Crystal, Symmetry, Case, Method, Remark, Result
Si–N scission reaction between F⁻ and a water-solvated silicon nitride cluster (SiF3-N(SiH3)2), -, "with 4 extra explicit water molecules and 1 M etchant, via an associative route", ωB97M-V/C-PCM//B3LYP-D4, "this method missed its lab check; no saddle was found, so a constrained structure stands in for it; in ωB97M-V/SMD it lies below a neighboring minimum, so is no barrier from that side", "Gibbs energy of the first transition state relative to the separated reactants (Si-F forms, 25 °C) 36.4 kJ/mol"
P on Si's site near the interface of pseudomorphic Si0.5Ge0.5 on Si(001), -, 3.4 Å into the Si from interface 1, HISS, one site in one model; shallow levels aren't counted, stable charge across the gap of Si0.5Ge0.5 1 e
interstitial H inside the layer of free-standing monolayer GaS, -, -, rev-vdW-DF2, -, most stable charge with Fermi level in mid gap 1 e
cyclo[CH2CH2CH2CH2CH2CH]_ads → cyclo[CH2CH2CH2CH2CHCH]_ads + H_ads at the Al/Ru-terminated RuAl(110) surface, -, -, rev-vdW-DF2, this method missed its lab check, activation barrier from the adsorbed reactant 0.07 eV
corundum (Al2O3), -, "Zn_Al–Ga_Al, charge 0, spin 1/2, about C1 symmetry, nucleus: O with 2 Al at 1.81 to 1.89 Å, 1 Zn at 1.91 Å and 1 Ga at 2.01 Å, 4.1 Å from the atom with the most spin", DFT-HSE06, "HSE06, which gave the structure, may spread the hole too far", isotropic ¹⁷O hyperfine coupling a -8.89 MHz; axial ¹⁷O hyperfine coupling b (A∥ = a + 2b) -7.87 MHz; quadrupole coupling eQVzz/h of ¹⁷O 2.32 MHz; field-gradient asymmetry η 0.45; net spin on the atom (in its Voronoi cell) 0.045 electrons; net s spin on the atom (in its PAW sphere) 0.001 electrons
"rearranged form of amorphous SiO2 with free OH, then modified (added HCl: 2.8 per nm²)", -, "recoil ejection of HCl from the surface, kick along the outward normal to the group HCl as a whole, which has no covalent bonds to the surface and whose Cl lies 1.35 Å below the highest atom, 1.45 nm² cell at 0 K, one trajectory after a recoil of 0.7143 eV", r2SCAN molecular dynamics, a learned potential made the glass, gain in potential energy (at 230.8 fs) 0.39 eV; gain in potential energy (at 278.8 fs) 0.43 eV; gain in potential energy (at 334.3 fs) 0.45 eV
SiC, "P63mc, #186", "recoiling C atom, 4H polytype, PKA on one of the inequivalent sites with 4 Si nearest neighbors, 192-atom supercell at 0 K, recoil away from a bonded neighbor about 3° off that bond axis, 68° from the closest bond direction, 112° from the c axis, impact parameter 1.6 Å with the Si atom 3.2 Å ahead", r2SCAN molecular dynamics, not checked against measurements, energy stored in the relaxed damage (after a recoil of 22.6 eV) 11.87 eV; energy stored in the relaxed damage (after a recoil of 24.8 eV) 11.69 eV
2H-AlN, -, "H_i–Mg_Al, q = 0, point group Cs", HSE06 at r2SCAN's lattice, -, bond length H-N (at the defect) 1.030 Å; distance H···N (to the nearest acceptor that the defect's H faces) 2.171 Å
Al(EtCp)Cl2 adsorbed on Al-terminated NiAl(100), -, -, detailed balance with unit sticking on optB88-vdW//rev-vdW-DF2, "the same calculation in rev-vdW-DF2 missed its lab check on binding energies; an adsorbate's ring lies on the surface, and has nearly left its metal", log10 of the desorption rate constant in s⁻¹ (200 °C) -17.7; log10 of the desorption rate constant in s⁻¹ (300 °C) -11.4; log10 of the desorption rate constant in s⁻¹ (400 °C) -7.0
the reaction Si2H6* → SiH3SiH2* + H* on Ni/Si-terminated NiSi(111) precovered with 1.9 dmap per nm², -, "1.54 nm² cell, dmap: 1-dimethylamino-2-propoxide", optB88-vdW//rev-vdW-DF2, the same calculation in rev-vdW-DF2 missed its lab check on clean surfaces' barriers; the layer has a lower arrangement that the search missed; the surface itself rearranges; the clean surface's cell may differ in width; the clean surface's value is doubtful, "energy of the transition state less that on the clean surface, both relative to the gas 0.02 eV"
wurtzite AlN with B on 8.33% of the cation sites and Y on 8.33% of the cation sites, -, "stress-free, one quasi-random Al40B4Y4N48 cell, uniform polarization reversal through the layered hexagonal structure", DFT-r2SCAN, not checked against measurements, "switching barrier 280.5 meV per formula unit; energy of the reversed state relative to the start, with the dopants left in place -8.4 meV per formula unit"
amorphous InGaZnO_x (In/Ga/Zn molar ratio 3/2/1), -, "Ga atom (bonded to 4 O; 3.87 Å from the defect) at interstitial H (charge -1; as a hydroxyl; nearest metals Ga at 2.4 Å, In at 2.5 Å, In at 2.8 Å, In at 3.0 Å and In at 3.6 Å)", DFT-r2SCAN, "such values missed their lab check; a learned potential made the glass; it may ionize in a larger cell; metals trap two of the electrons, and in HSE06 such forms are almost never as stable as charge +1", quadrupole coupling C_Q of ⁷¹Ga 14.8 MHz; field-gradient asymmetry η 0.20